Mg3Pt2Ga3 (Cmcm, No. 63) by DFT (r2SCAN) → Pt 5d partial density of states at the Fermi level per eV per Pt atom 0.20, Ga 4s partial density of states at the Fermi level per eV per Ga atom 0.069, Ga 4p partial density of states at the Fermi level per eV per Ga atom 0.54
PdPtZn2 (P4/mmm, No. 123) by DFT (r2SCAN) → Pd 4d partial density of states at the Fermi level per eV per Pd atom 0.096, Pt 5d partial density of states at the Fermi level per eV per Pt atom 0.14, Zn 3d partial density of states at the Fermi level per eV per Zn atom 0.008
Ce2Br5F2 (Cmmm, No. 65) by r2SCAN+U → Ce 5d partial density of states at the Fermi level per eV per Ce atom 0.011, Ce 4f partial density of states at the Fermi level per eV per Ce atom 3.75, Br 4p partial density of states at the Fermi level per eV per Br atom 0.16, F 2p partial density of states at the Fermi level per eV per F atom 0.001
Ti7Ga3 (C2/m, No. 12) by DFT (r2SCAN) → Ti 3d partial density of states at the Fermi level per eV per Ti atom 0.92, Ga 4s partial density of states at the Fermi level per eV per Ga atom 0.016, Ga 4p partial density of states at the Fermi level per eV per Ga atom 0.25
Mg8PdZn3 (P2) by DFT (r2SCAN) → Pd 4d partial density of states at the Fermi level per eV per Pd atom 0.12, Zn 3d partial density of states at the Fermi level per eV per Zn atom 0.006
NbW3Mo6 (P21/m, No. 11) by DFT (r2SCAN) → Nb 4d partial density of states at the Fermi level per eV per Nb atom 0.34, W 5d partial density of states at the Fermi level per eV per W atom 0.31, Mo 4d partial density of states at the Fermi level per eV per Mo atom 0.51
NiPd5As4 (C2/m, No. 12) by DFT (r2SCAN) → Ni 3d partial density of states at the Fermi level per eV per Ni atom 0.31, Pd 4d partial density of states at the Fermi level per eV per Pd atom 0.28, As 4s partial density of states at the Fermi level per eV per As atom 0.063, As 4p partial density of states at the Fermi level per eV per As atom 0.37
Ag2Au8Zn3 (Cmmm, No. 65) by DFT (r2SCAN) → Ag 4d partial density of states at the Fermi level per eV per Ag atom 0.040, Au 5d partial density of states at the Fermi level per eV per Au atom 0.068, Zn 3d partial density of states at the Fermi level per eV per Zn atom 0.005